Computed values

Q: What does PBE hop and exchange barriers with kinetic Monte Carlo give for Pd on Pd(100) at +2% strain, at 430 K and 0.3 ML/s?
A: The share of atoms swapped into the seed layer is 0.0 %.